First-principles data

formula & symmetry & case & theory & remark & result \\
\hline
gallium mononitride & - & B–Mn defect pair (B_Ga–Mn_Ga), defect charge +1, electron spin 3/2, point symmetry ~C1 & DD-PBE0 on HSE06 geometries & - & net spin on all the B atoms 0.02 electrons; net spin on all the Ga atoms 0.09 electrons; net spin on all the Mn atoms 3.04 electrons; net spin on all the N atoms -0.15 electrons \\
boron nitride & #216 & Mn-on-B substitution, q = +2, S = 1, ~Td & DD-PBE0 on HSE06 geometries & - & net spin on all the B atoms 0.16 electrons; net spin on all the Mn atoms 2.19 electrons; net spin on all the N atoms -0.35 electrons \\
hafnium(IV) silicate & #141 & B–B defect pair (B_Si–B_Si), defect charge -1, electron spin 1/2, point symmetry ~C1 & PBEsol on HSE06 geometries & this charge is never the stable one & net spin on all the B atoms -0.01 electrons; net spin on all the Hf atoms -0.02 electrons; net spin on all the O atoms 1.04 electrons; net spin on all the Si atoms 0.00 electrons \\